Computed values

1. Ti3WAl2C2 (P3m1), neutral Al-on-C antisite (next to 6 Ti), 32-atom cell, from the pure elements: HSE06 (remark: doubtful: it includes the strain energy of another functional's geometry) ΔE_f 6.80 eV
2. LaPtPdGa2 (P4/nmm): mBEEF theoretical band gap 0.00 eV
3. Rh4CuAl3 (R-3m), neutral Cu vacancy, 32-atom cell, from the pure elements: r2SCAN ΔE_f 1.36 eV
4. NpAsS (P4/nmm), (100) surface, 7.6 Å film: SOGGA total magnetic moment per atom 1.25 μB/atom
5. YScCu2O4 (P-3m1), (11-20) surface, 5.0 Å film: optPBE-vdW (remark: doubtful: it includes the strain energy of another functional's geometry) surface energy 1.18 J m⁻²
6. Co2GdB2, (101)-oriented slab, approx. thickness 10 Å, Fe instead of the outermost Co: PBEsol total magnetic moment per atom 1.39 μB/atom
7. Ca2AlGa3B4O14 (R3): WC (remark: doubtful: it includes the strain energy of another functional's geometry) mixing energy relative to CaAl2B2O7 and CaGa2B2O7 in the R-3c structure -0.339 meV/atom
8. AlGa5P6 (Pmm2): r2SCAN a 3.859 angstrom, unit-cell parameter b 11.58 angstrom, lattice parameter c 5.452 angstrom